Calculated properties

crystal	symmetry	case	experiment	method	remark	result
ZnAl4As4Se	R3m	temperature: 300	-	Boltzmann equation in PET-MAD, on a structure that the potential relaxed and DFT didn't	-	Tr(κ_L)/3 at room temperature (BTE, ML interatomic potential) 23.73 W m-1 K-1; lattice thermal conductivity along the most conductive direction at room temperature from the Boltzmann transport equation with a machine-learned potential 27.59 W m-1 K-1; lattice thermal conductivity along the least conductive direction at room temperature (BTE, machine-learned potential) 16.02 W m-1 K-1; ratio of largest to smallest principal lattice thermal conductivity at room temperature from the phonon Boltzmann equation with a machine-learnt potential 1.72; isotropic average of κ_l at room temperature in the absence of isotopic disorder (MLFF-based Boltzmann transport calculation) 24.13 W m-1 K-1; average fractional linewidth Γ/ω at room temperature from the phonon BTE with an ML potential 0.55 %
InGaAl2N4	P-4m2	temperature: 300	-	Boltzmann equation in PET-MAD, on a structure that the potential relaxed and DFT didn't	-	Tr(κ_L)/3 at room temperature (BTE, ML interatomic potential) 96.30 W m-1 K-1; lattice thermal conductivity along the most conductive direction at room temperature from the Boltzmann transport equation with a machine-learned potential 118.27 W m-1 K-1; lattice thermal conductivity along the least conductive direction at room temperature (BTE, machine-learned potential) 52.36 W m-1 K-1; ratio of largest to smallest principal lattice thermal conductivity at room temperature from the phonon Boltzmann equation with a machine-learnt potential 2.26; isotropic average of κ_l at room temperature in the absence of isotopic disorder (MLFF-based Boltzmann transport calculation) 98.71 W m-1 K-1; average fractional linewidth Γ/ω at room temperature from the phonon BTE with an ML potential 0.30 %
CaPt3O6	Cmmm, orthorhombic	temperature: 300	-	Boltzmann equation in PET-MAD, on a structure that the potential relaxed and DFT didn't	-	Tr(κ_L)/3 at room temperature (BTE, ML interatomic potential) 44.67 W m-1 K-1; lattice thermal conductivity along the most conductive direction at room temperature from the Boltzmann transport equation with a machine-learned potential 53.92 W m-1 K-1; lattice thermal conductivity along the least conductive direction at room temperature (BTE, machine-learned potential) 34.29 W m-1 K-1; ratio of largest to smallest principal lattice thermal conductivity at room temperature from the phonon Boltzmann equation with a machine-learnt potential 1.57; isotropic average of κ_l at room temperature in the absence of isotopic disorder (MLFF-based Boltzmann transport calculation) 45.30 W m-1 K-1; average fractional linewidth Γ/ω at room temperature from the phonon BTE with an ML potential 0.62 %
AgGaTe2	I-42d	temperature: 300	thermal conductivity 1 W/(m K) (chalcopyrite, 300 K)	Boltzmann equation in PET-MAD, on a structure that the potential relaxed and DFT didn't	-	Tr(κ_L)/3 at room temperature (BTE, ML interatomic potential) 2.42 W m-1 K-1; lattice thermal conductivity along the most conductive direction at room temperature from the Boltzmann transport equation with a machine-learned potential 2.45 W m-1 K-1; lattice thermal conductivity along the least conductive direction at room temperature (BTE, machine-learned potential) 2.34 W m-1 K-1; ratio of largest to smallest principal lattice thermal conductivity at room temperature from the phonon Boltzmann equation with a machine-learnt potential 1.05; isotropic average of κ_l at room temperature in the absence of isotopic disorder (MLFF-based Boltzmann transport calculation) 2.43 W m-1 K-1; average fractional linewidth Γ/ω at room temperature from the phonon BTE with an ML potential 2.20 %
YPtSb	F-43m	temperature: 300	-	Boltzmann equation in PET-MAD, on a structure that the potential relaxed and DFT didn't	-	Tr(κ_L)/3 at room temperature (BTE, ML interatomic potential) 3.66 W m-1 K-1; lattice thermal conductivity along the most conductive direction at room temperature from the Boltzmann transport equation with a machine-learned potential 3.66 W m-1 K-1; lattice thermal conductivity along the least conductive direction at room temperature (BTE, machine-learned potential) 3.66 W m-1 K-1; ratio of largest to smallest principal lattice thermal conductivity at room temperature from the phonon Boltzmann equation with a machine-learnt potential 1.00; isotropic average of κ_l at room temperature in the absence of isotopic disorder (MLFF-based Boltzmann transport calculation) 3.67 W m-1 K-1; average fractional linewidth Γ/ω at room temperature from the phonon BTE with an ML potential 1.75 %
ordered K0.875Na0.125Ge0.75Si0.25	Pa-3, cubic	temperature: 300	-	Boltzmann equation in PET-MAD, on a structure that the potential relaxed and DFT didn't	-	Tr(κ_L)/3 at room temperature (BTE, ML interatomic potential) 0.48 W m-1 K-1; lattice thermal conductivity along the most conductive direction at room temperature from the Boltzmann transport equation with a machine-learned potential 0.48 W m-1 K-1; lattice thermal conductivity along the least conductive direction at room temperature (BTE, machine-learned potential) 0.48 W m-1 K-1; ratio of largest to smallest principal lattice thermal conductivity at room temperature from the phonon Boltzmann equation with a machine-learnt potential 1.00; isotropic average of κ_l at room temperature in the absence of isotopic disorder (MLFF-based Boltzmann transport calculation) 0.49 W m-1 K-1; average fractional linewidth Γ/ω at room temperature from the phonon BTE with an ML potential 3.67 %
AgCaWReO8	P2/c, monoclinic	temperature: 300	-	Boltzmann equation in PET-MAD, on a structure that the potential relaxed and DFT didn't	-	Tr(κ_L)/3 at room temperature (BTE, ML interatomic potential) 0.97 W m-1 K-1; lattice thermal conductivity along the most conductive direction at room temperature from the Boltzmann transport equation with a machine-learned potential 1.20 W m-1 K-1; lattice thermal conductivity along the least conductive direction at room temperature (BTE, machine-learned potential) 0.75 W m-1 K-1; ratio of largest to smallest principal lattice thermal conductivity at room temperature from the phonon Boltzmann equation with a machine-learnt potential 1.59; isotropic average of κ_l at room temperature in the absence of isotopic disorder (MLFF-based Boltzmann transport calculation) 0.97 W m-1 K-1; average fractional linewidth Γ/ω at room temperature from the phonon BTE with an ML potential 5.30 %
LaRhTeO6	P312, trigonal	temperature: 300	-	Boltzmann equation in PET-MAD, on a structure that the potential relaxed and DFT didn't	-	Tr(κ_L)/3 at room temperature (BTE, ML interatomic potential) 5.93 W m-1 K-1; lattice thermal conductivity along the most conductive direction at room temperature from the Boltzmann transport equation with a machine-learned potential 6.51 W m-1 K-1; lattice thermal conductivity along the least conductive direction at room temperature (BTE, machine-learned potential) 4.76 W m-1 K-1; ratio of largest to smallest principal lattice thermal conductivity at room temperature from the phonon Boltzmann equation with a machine-learnt potential 1.37; isotropic average of κ_l at room temperature in the absence of isotopic disorder (MLFF-based Boltzmann transport calculation) 5.95 W m-1 K-1; average fractional linewidth Γ/ω at room temperature from the phonon BTE with an ML potential 1.13 %
Cu6Sc3In2AlO12	P-31m, trigonal	temperature: 300, grain: 50	-	Boltzmann equation in PET-MAD, on a structure that the potential relaxed and DFT didn't	-	Tr(κ_L)/3 at room temperature (BTE, ML interatomic potential) 13.86 W m-1 K-1; lattice thermal conductivity along the most conductive direction at room temperature from the Boltzmann transport equation with a machine-learned potential 14.45 W m-1 K-1; lattice thermal conductivity along the least conductive direction at room temperature (BTE, machine-learned potential) 12.67 W m-1 K-1; ratio of largest to smallest principal lattice thermal conductivity at room temperature from the phonon Boltzmann equation with a machine-learnt potential 1.14; isotropic average of κ_l at room temperature in the absence of isotopic disorder (MLFF-based Boltzmann transport calculation) 14.13 W m-1 K-1; average fractional linewidth Γ/ω at room temperature from the phonon BTE with an ML potential 1.39 %
minium (Pb3O4)	-	temperature: 300	-	Boltzmann equation in PET-MAD, on a structure that the potential relaxed and DFT didn't	-	Tr(κ_L)/3 at room temperature (BTE, ML interatomic potential) 1.75 W m-1 K-1; lattice thermal conductivity along the most conductive direction at room temperature from the Boltzmann transport equation with a machine-learned potential 2.02 W m-1 K-1; lattice thermal conductivity along the least conductive direction at room temperature (BTE, machine-learned potential) 1.61 W m-1 K-1; ratio of largest to smallest principal lattice thermal conductivity at room temperature from the phonon Boltzmann equation with a machine-learnt potential 1.26; isotropic average of κ_l at room temperature in the absence of isotopic disorder (MLFF-based Boltzmann transport calculation) 1.76 W m-1 K-1; average fractional linewidth Γ/ω at room temperature from the phonon BTE with an ML potential 4.50 %
AlGeP	P3m1, trigonal	temperature: 300	-	Boltzmann equation in PET-MAD, on a structure that the potential relaxed and DFT didn't	-	Tr(κ_L)/3 at room temperature (BTE, ML interatomic potential) 34.77 W m-1 K-1; lattice thermal conductivity along the most conductive direction at room temperature from the Boltzmann transport equation with a machine-learned potential 43.00 W m-1 K-1; lattice thermal conductivity along the least conductive direction at room temperature (BTE, machine-learned potential) 18.32 W m-1 K-1; ratio of largest to smallest principal lattice thermal conductivity at room temperature from the phonon Boltzmann equation with a machine-learnt potential 2.35; isotropic average of κ_l at room temperature in the absence of isotopic disorder (MLFF-based Boltzmann transport calculation) 36.79 W m-1 K-1; average fractional linewidth Γ/ω at room temperature from the phonon BTE with an ML potential 0.37 %
Mg4NiO5	Immm, orthorhombic	temperature: 300	-	Boltzmann equation in PET-OMat, on a structure that the potential relaxed and DFT didn't	-	Tr(κ_L)/3 at room temperature (BTE, ML interatomic potential) 23.36 W m-1 K-1; lattice thermal conductivity along the most conductive direction at room temperature from the Boltzmann transport equation with a machine-learned potential 28.57 W m-1 K-1; lattice thermal conductivity along the least conductive direction at room temperature (BTE, machine-learned potential) 20.12 W m-1 K-1; ratio of largest to smallest principal lattice thermal conductivity at room temperature from the phonon Boltzmann equation with a machine-learnt potential 1.42; isotropic average of κ_l at room temperature in the absence of isotopic disorder (MLFF-based Boltzmann transport calculation) 24.58 W m-1 K-1; average fractional linewidth Γ/ω at room temperature from the phonon BTE with an ML potential 1.11 %
Lu6MoO12	R-3	temperature: 300	-	Boltzmann equation in PET-MAD, on a structure that the potential relaxed and DFT didn't	-	Tr(κ_L)/3 at room temperature (BTE, ML interatomic potential) 2.86 W m-1 K-1; lattice thermal conductivity along the most conductive direction at room temperature from the Boltzmann transport equation with a machine-learned potential 3.94 W m-1 K-1; lattice thermal conductivity along the least conductive direction at room temperature (BTE, machine-learned potential) 2.32 W m-1 K-1; ratio of largest to smallest principal lattice thermal conductivity at room temperature from the phonon Boltzmann equation with a machine-learnt potential 1.70; isotropic average of κ_l at room temperature in the absence of isotopic disorder (MLFF-based Boltzmann transport calculation) 2.86 W m-1 K-1; average fractional linewidth Γ/ω at room temperature from the phonon BTE with an ML potential 3.00 %
ordered Ge3Sb1.5As0.5	R3m, rhombohedral	temperature: 300	-	Boltzmann equation in PET-MAD, on a structure that the potential relaxed and DFT didn't	without scattering by electrons; metallic, and in good metals electrons carry most of the heat; the lattice part leaves out scattering by electrons, so may be too high	Tr(κ_L)/3 at room temperature (BTE, ML interatomic potential) 12.86 W m-1 K-1; isotropic average of κ_l at room temperature in the absence of isotopic disorder (MLFF-based Boltzmann transport calculation) 13.67 W m-1 K-1
Ba2GaTaO6	Fm-3m, cubic	temperature: 300	-	Boltzmann equation in PET-MAD, on a structure that the potential relaxed and DFT didn't	-	Tr(κ_L)/3 at room temperature (BTE, ML interatomic potential) 9.58 W m-1 K-1; lattice thermal conductivity along the most conductive direction at room temperature from the Boltzmann transport equation with a machine-learned potential 9.58 W m-1 K-1; lattice thermal conductivity along the least conductive direction at room temperature (BTE, machine-learned potential) 9.58 W m-1 K-1; ratio of largest to smallest principal lattice thermal conductivity at room temperature from the phonon Boltzmann equation with a machine-learnt potential 1.00; isotropic average of κ_l at room temperature in the absence of isotopic disorder (MLFF-based Boltzmann transport calculation) 9.64 W m-1 K-1; average fractional linewidth Γ/ω at room temperature from the phonon BTE with an ML potential 1.83 %
Li2CuO2	Immm, orthorhombic	temperature: 300	-	Boltzmann equation in PET-MAD, on a structure that the potential relaxed and DFT didn't	-	Tr(κ_L)/3 at room temperature (BTE, ML interatomic potential) 14.85 W m-1 K-1; lattice thermal conductivity along the most conductive direction at room temperature from the Boltzmann transport equation with a machine-learned potential 19.85 W m-1 K-1; lattice thermal conductivity along the least conductive direction at room temperature (BTE, machine-learned potential) 11.64 W m-1 K-1; ratio of largest to smallest principal lattice thermal conductivity at room temperature from the phonon Boltzmann equation with a machine-learnt potential 1.71; isotropic average of κ_l at room temperature in the absence of isotopic disorder (MLFF-based Boltzmann transport calculation) 15.20 W m-1 K-1; average fractional linewidth Γ/ω at room temperature from the phonon BTE with an ML potential 1.97 %